Crystal; Method; Remark; Result
Pd(110)/AgInTe2(110); r2SCAN+rVV10; this method failed a lab check: work of separation; work of separation 2.46 J/m²
CaNb2O6(100)/CuBSe2(101); r2SCAN+rVV10; -; "work of separation 1.24 J/m²; shortest distance across 1.95 Å; interface dipole -3.86 eV"